According to r2SCAN+rVV10, YAl$_{3}$C$_{3}$ [P6$_{3}$/mmc] has a ρ of 3.92 g/cm³, an E$_{hull}$ (compound itself excluded from the hull) of -81 meV atom⁻¹ and a cohesive energy of 5.98 eV/atom.